Calculated properties

rhombohedral Cu3Sn2Pb (R32)
functional: hybrid DFT (HSE06)
heat of formation: 0.04 eV atom⁻¹

triclinic Hf2Zr4Ga3N3 (P1)
functional: GAM
heat of formation: -0.83 eV atom⁻¹

triclinic ordered Sr0.5Ca0.5Sb2 (P-1)
functional: hybrid DFT (HSE06)
heat of formation: -0.71 eV atom⁻¹

hexagonal CaLuS2 (P63/mmc)
functional: MS2
remark: doubtful: it includes the strain energy of another functional's geometry
heat of formation: -2.08 eV atom⁻¹